{"compound": "Fe5Si(11-20) slab", "space_group": "#164", "system": "7.9 Å thin film", "method": "WC", "vacuum work function [eV]": 4.74}
{"compound": "HfPo", "space_group": "P63/mmc", "system": "(10-10) surface, 9.6 Å film", "method": "TASK", "remark": "doubtful: the cells may differ in a second way, such as a distortion that only some of them made, so their differences needn't come from the stated change", "vacuum work function [eV]": 3.50}
{"compound": "In4PdIrBa2(010) slab", "space_group": "#38", "system": "11.3 Å thin film", "method": "r2SCAN+SOC", "vacuum work function [eV]": 3.44}
{"compound": "Pd4InSb3", "system": "film, in (010) orientation,, thickness: approx. 11 Å, indexing: ordered cell", "method": "DFT (r2SCAN)", "remark": "doubtful: this method may have relaxed the cell to another structure than the given one", "vacuum work function [eV]": 5.02}